Formula & Space group & System & Functional & Remark & Result \\
\hline
CH3CH2OH/Ru(0001) precovered with dmbd at a density of 1.3 nm⁻² & - & 1.59 nm² cell, dmbd: 2,3-dimethylbutadiene & optB88-vdW//rev-vdW-DF2 & the same calculation in rev-vdW-DF2 missed its lab check on clean surfaces & adsorption energy, with more negative values meaning stronger binding -0.81 eV \\
zinc-blende InP & F-43m & In on P's site, in its lowest form at each charge & DD-r2SCAN & - & relaxation volume ΔV_rel of the -1 charge state, Fermi energy at the valence band edge 19.1 Å³; V_rel (q = -1, EF = CBM) 5.1 Å³; slope of defect formation energy vs. (001) biaxial tensile strain, charge state -1, Fermi level at VBM -77 meV/%; rate of change of the formation energy with uniaxial-stress tensile strain along [110], q = -1, Fermi energy at the valence band edge, lowest value over orientations -59 meV/%; strain coefficient of the formation energy (tension positive) for uniaxial loading along [110] with free lateral relaxation, most positive over orientations, charge -1, Fermi level at EV -17 meV/% \\
freestanding 1T-HfS2 monolayer with one Ag adatom & - & - & r2SCAN+rVV10 & depends on the cell's size; not checked against measurements & binding energy of the free neutral atom to the sheet (positive if bound) 1.48 eV \\
the product complex of the gas-phase protolysis WOCl3F + HCl → WOCl4 + HF & - & singlet & ωB97X-D3(BJ) & - & scissile W–F bond distance 2.58 Å; W-F Mayer bond order (bond broken by the reaction) 0.17; scissile H–Cl bond distance 2.53 Å; H-Cl Mayer bond order (bond broken by the reaction) 0.03; r(W–Cl) for the bond made in the reaction 2.33 Å; Mayer bond order (MBO) of the W–Cl bond created during the reaction 0.99 \\
adsorbate-free Ir(111) surface & - & ordered monolayer of the phosphonic acid C8H19O3P (R-PO(OH)2 → RPO3* + H2, R = octyl), 4.49 molecules per nm², 2 per cell & BEEF-vdW on rev-vdW-DF2 geometries & this kind of calculation missed its lab check; such changes were mostly too negative & work function shift ΔΦ on coating -1.62 eV \\
amorphous oxide of In and Zn in the atomic ratio 1:3 & - & Zn atom (bonded to 4 O; 2.89 Å from the defect) at an O vacancy holding two H (charge +2; as one H on metal and a hydroxyl; the missing O was bonded to 4 Zn; nearest metals Zn at 1.9 Å, Zn at 1.9 Å, Zn at 2.1 Å, Zn at 3.2 Å and Zn at 3.4 Å) & LAK on r2SCAN geometries & such values missed their lab check; a learned potential made the glass & ⁶⁷Zn C_Q 16.0 MHz \\
Ge(100)-(2×1):H,SH in which every dimer carries one SH and one H and every SH sits on the same side of the row & - & etch step (*Ge)2(*GeH)Ge(SH) + H2O(g) + H2O(g) → (*Ge)2(*GeH)Ge(OH) + H2O(g) + H2S(g) (H2O replacing SH, with a second H2O as the proton's relay), at a site where one Ge atom starts bonded to S at 2.26, Ge at 2.45, Ge at 2.46, Ge at 2.50 Å, 1.28 nm² cell & RPBE//r2SCAN+rVV10 & r2SCAN+rVV10 missed its lab check on barriers & activation energy from the adsorbed state 1.44 eV; ETS − E_separated reactants 1.27 eV; ETS − E_products(ads) 0.16 eV; overall barrier height with desorption, max(Ej − Ei) for state j after state i 1.44 eV \\
baddeleyite (ZrO2) & - & zirconium-site lanthanum next to zirconium-site niobium, in its lowest form at each charge & DD-r2SCAN & not checked against measurements & lowest eigenvalue of the elastic dipole tensor in charge state 0 (positive for lattice expansion) 7.3 eV; middle principal value of the elastic dipole tensor Pij at q = 0 (positive = expands the crystal) 12.7 eV; largest principal value of the elastic dipole tensor in charge state 0 (positive for lattice expansion) 18.2 eV \\
HNMe2 adsorbed on bare TiC(100) & - & coverage 0.82 per nm², intact & r2SCAN+rVV10 & this method missed its lab check & Ead (negative values indicate attraction to the surface) -1.15 eV \\
H-terminated Si(100)-(2×1) (one H per dimer atom) & - & band of the bend of CH bonded to two C and Ru (mixed with the C-C stretch of CH bonded to two C and Ru; wag of CH2 bonded to two C; the highest in wavenumber of 5 such; one mode per cell) at the reacting site after the step Si-H* + Ru(EtCp)(dmpd) → Si-Ru(EtCp)* + Hdmpd (dmpd = 2,4-dimethylpentadienyl), 1.2 nm² cell & r2SCAN+rVV10 & the product may have lower forms & band composition (share of the assigned motion) 34 % \\
NH* + * → H* + N* on Al/Ru-terminated RuAl(110), with * a surface site & - & - & harmonic transition-state theory on optB88-vdW//rev-vdW-DF2 & the same calculation in rev-vdW-DF2 missed its lab check on barriers & log10 of the forward rate coefficient in s⁻¹ at 200 °C 1.2; log10 of the forward rate coefficient in s⁻¹ at 300 °C 3.4; log10 of the forward rate coefficient in s⁻¹ at 400 °C 4.9; log10 of the site-normalized backward rate constant in s⁻¹ at unit coverages, 300 °C 1.4 \\
GaN(10-10) (clean surface) & - & surface Ga atom (bonded to H and 3 N; 0.2 Å above the adsorbate-free surface's top heavy atom) beside the adsorbed product of the step H2 → H* + H* (H2 dissociates at a bond to H), coverage 1.01 per nm² & HSE06 ΔSCF on r2SCAN+rVV10 geometries & its lab check passed, but had no case like this; its calibration, in a metal, may not carry over; the product may have lower forms & binding energy Eb of the gallium 2p3/2 level with respect to the vacuum level of the surface without adsorbates (calibrated to one measured line) 1121.78 eV \\